Simulation summary

Q: What does LDA give for PtTeSe (space group P3m1) (remark: doubtful: it includes the strain energy of another functional's geometry)?
A: The mixing energy relative to PtSe2 and PtTe2 in the P-3m1 structure is 5.269 meV per atom.